Calculations on the (112̄0) surface of ordered Cd₀.₈Hg₀.₂Se [R3m, no. 160] (6.5 Å slab) with HSE06 yield a calculated E_g (direct) of 2.098 eV.
Calculations on the (112̄0) surface of Sr₂Ag₂PBi [P3m1, no. 156] (4.6 Å slab) with r2SCAN yield a calculated E_g (direct) of 0.861 eV.